Simulation summary

Crystal & Symmetry & Theory & Result \\
\hline
Al$_{2}$AuPdTi$_{2}$ & P$\bar{6}$m2 & r²SCAN & CIELAB lightness L* 78; color coordinate a* 0.00; CIE 1976 b* coordinate 10; C*$_{ab}$ 10 \\
CdCr$_{2}$O$_{8}$Pa & I$\bar{4}$m2 & r2SCAN+U & electric field gradient (EFG) V$_{zz}$ at cadmium nuclei 5.21 ×10²¹ V/m²; (V$_{xx}$ − V$_{yy}$)/V$_{zz}$ at the Cd site 0.00 \\
CuHfPdZn & F$\bar{4}$3m & r²SCAN & wavelength at the reflectance minimum 500 nm; dip reflectivity R$_{dip}$ 26 % \\
K$_{2}$Se$_{5}$ & C2/m & r2SCAN+SOC & energy separation of the spin-split valence bands 0.00 meV; linear spin-splitting coefficient for holes 0.00 eV Å; SOC-induced conduction-band spin splitting 0.00 meV; conduction-band spin-splitting coefficient α 0.00 eV Å \\